Within DFT-HSE06, an O vacancy with added F near the interface of amorphous HfO2 on amorphous In2O3 (2.4 Å into the amorphous In2O3 from interface 1) (remark: one site in one model; a lower structure may be missing; not checked against measurements) is found to have a F binding energy relative to interstitial F 5.8 Å into a-In2O3, positive if bound, E_F at the VBM of a-In2O3 of 1.21 eV and an E_b(F) referenced to F interstitial 5.8 Å inside a-In2O3, bound > 0, E_F = midgap of a-In2O3 of 1.21 eV.